Calculated properties

1. a-In–Ga–Zn–O with cation ratio In:Ga:Zn = 4:1:1, O atom (neighbours Ga at 1.85 Å (which has 4 O), Zn at 1.97 Å (4 O), Zn at 2.05 Å (4 O), Zn at 2.24 Å (4 O); H at 1.86 Å; 1.87 Å from the defect) at interstitial H (charge 0; as H on metal; nearest metals Zn at 1.8 Å, Zn at 2.3 Å, Zn at 2.3 Å, Ga at 2.3 Å and Ga at 2.5 Å): LAK on r²SCAN geometries (remark: a learned potential made the glass; the structure isn't a minimum in HSE06; this form is never the stable one in HSE06) isotropic component of the ¹⁷O hyperfine tensor -82.0 MHz, ¹⁷O hyperfine tensor eigenvalue closest to zero -48.0 MHz, intermediate-magnitude principal value of the ¹⁷O hyperfine tensor -48.0 MHz, largest-magnitude principal value of the ¹⁷O hyperfine tensor -149 MHz
2. a-In–Ga–Zn–O with cation ratio In:Ga:Zn = 1:2:1, O atom (neighbours Ga at 1.89 Å (which has 4 O), In at 2.20 Å (5 O), In at 2.24 Å (5 O); 2.34 Å from the defect) at an O vacancy (charge +1; the missing O was bonded to 3 In; nearest metals In at 2.0 Å, In at 2.2 Å, In at 2.8 Å, Ga at 3.3 Å and Ga at 3.9 Å): LAK on r²SCAN geometries (remark: not checked against measurements; a learned potential made the glass; this form is never the stable one in HSE06) isotropic component of the ¹⁷O hyperfine tensor -78.1 MHz, ¹⁷O hyperfine tensor eigenvalue closest to zero -68.1 MHz, intermediate-magnitude principal value of the ¹⁷O hyperfine tensor -68.7 MHz, largest-magnitude principal value of the ¹⁷O hyperfine tensor -97.5 MHz
3. amorphous Ga-Zn mixed oxide with a molar Ga-to-Zn ratio of 1:1, O atom (neighbours Ga at 1.85 Å (which has 3 O), Ga at 1.89 Å (4 O), Zn at 1.93 Å (4 O); 3.13 Å from the defect) at an O vacancy (charge +1; the missing O was bonded to 2 Ga and 1 Zn; nearest metals Ga at 1.9 Å, Ga at 1.9 Å, Ga at 3.5 Å, Ga at 3.6 Å and Zn at 3.6 Å): HSE06 on r²SCAN geometries (remark: not checked against measurements; a learned potential made the glass; the structure isn't a minimum in HSE06; this form is never the stable one in HSE06) isotropic component of the ¹⁷O hyperfine tensor -40.3 MHz, ¹⁷O hyperfine tensor eigenvalue closest to zero -28.6 MHz, intermediate-magnitude principal value of the ¹⁷O hyperfine tensor -28.8 MHz, largest-magnitude principal value of the ¹⁷O hyperfine tensor -63.4 MHz
4. amorphous InGaZnO₄ quenched at 3 K/ps, O atom (neighbours Ga at 1.83 Å (which has 4 O), Zn at 1.87 Å (3 O), In at 2.16 Å (4 O); 2.63 Å from the defect) at an O vacancy holding two H (charge +1; as H2; the missing O was bonded to 1 In, 1 Ga and 1 Zn; nearest metals In at 2.1 Å, Zn at 2.4 Å, Zn at 2.9 Å, Ga at 3.0 Å and Ga at 3.2 Å): r2SCAN (remark: not checked against measurements; a learned potential made the glass; it may ionize in a larger cell; this form is never the stable one in HSE06) isotropic component of the ¹⁷O hyperfine tensor -100 MHz, ¹⁷O hyperfine tensor eigenvalue closest to zero -92.0 MHz, intermediate-magnitude principal value of the ¹⁷O hyperfine tensor -93.0 MHz, largest-magnitude principal value of the ¹⁷O hyperfine tensor -114 MHz
5. a-In–Ga–Zn–O with cation ratio In:Ga:Zn = 1:3:6, O atom (neighbours Zn at 1.93 Å (which has 4 O), Zn at 2.03 Å (4 O), In at 2.17 Å (5 O), In at 2.29 Å (4 O); 2.9 Å from the defect) at an O vacancy (charge +1; the missing O was bonded to 1 In and 2 Zn; nearest metals In at 2.0 Å, Zn at 2.5 Å, Zn at 2.9 Å, Zn at 2.9 Å and Zn at 3.0 Å): r2SCAN (remark: not checked against measurements; a learned potential made the glass; it may ionize in a larger cell; this form is never the stable one in HSE06) isotropic component of the ¹⁷O hyperfine tensor -79.2 MHz, ¹⁷O hyperfine tensor eigenvalue closest to zero -72.7 MHz, intermediate-magnitude principal value of the ¹⁷O hyperfine tensor -72.9 MHz, largest-magnitude principal value of the ¹⁷O hyperfine tensor -92.1 MHz
6. amorphous In-Zn oxide (In:Zn = 1:1), O atom (neighbours Zn at 2.01 Å (which has 4 O), Zn at 2.03 Å (4 O), Zn at 2.09 Å (4 O), In at 2.24 Å (5 O); 2.35 Å from the defect) at interstitial H (charge 0; as H on metal; nearest metals Zn at 1.8 Å, Zn at 1.8 Å, Zn at 2.9 Å, Zn at 3.1 Å and In at 3.6 Å): HSE06 on r²SCAN geometries (remark: a learned potential made the glass; this form is never the stable one in HSE06) isotropic component of the ¹⁷O hyperfine tensor -50.0 MHz, ¹⁷O hyperfine tensor eigenvalue closest to zero -12.0 MHz, intermediate-magnitude principal value of the ¹⁷O hyperfine tensor -12.0 MHz, largest-magnitude principal value of the ¹⁷O hyperfine tensor -126 MHz
7. a-In–Ga–Zn–O with cation ratio In:Ga:Zn = 1:1:2, O atom (neighbours Ga at 1.81 Å (which has 3 O), Zn at 1.94 Å (4 O), Zn at 1.96 Å (4 O); 3.23 Å from the defect) at an O vacancy (charge +1; the missing O was bonded to 1 In, 1 Ga and 2 Zn; nearest metals Ga at 1.9 Å, Zn at 1.9 Å, In at 2.1 Å, Zn at 2.4 Å and In at 3.3 Å): LAK on r²SCAN geometries (remark: not checked against measurements; a learned potential made the glass; it may ionize in a larger cell; this form is never the stable one in HSE06) isotropic component of the ¹⁷O hyperfine tensor -27.8 MHz, ¹⁷O hyperfine tensor eigenvalue closest to zero -15.2 MHz, intermediate-magnitude principal value of the ¹⁷O hyperfine tensor -15.7 MHz, largest-magnitude principal value of the ¹⁷O hyperfine tensor -52.5 MHz
8. amorphous In-Ga-Zn oxide (In:Ga:Zn = 2:3:1), O atom (neighbours Ga at 1.88 Å (which has 4 O), Ga at 2.09 Å (3 O), Zn at 2.12 Å (5 O), In at 2.16 Å (4 O); 2.49 Å from the defect) at an O vacancy (charge +1; the missing O was bonded to 1 In and 2 Ga; nearest metals Ga at 1.7 Å, In at 2.1 Å, Ga at 2.3 Å, Ga at 3.2 Å and Ga at 3.7 Å): LAK on r²SCAN geometries (remark: not checked against measurements; a learned potential made the glass; this form is never the stable one in HSE06) isotropic component of the ¹⁷O hyperfine tensor -63.1 MHz, ¹⁷O hyperfine tensor eigenvalue closest to zero -54.9 MHz, intermediate-magnitude principal value of the ¹⁷O hyperfine tensor -55.2 MHz, largest-magnitude principal value of the ¹⁷O hyperfine tensor -79.1 MHz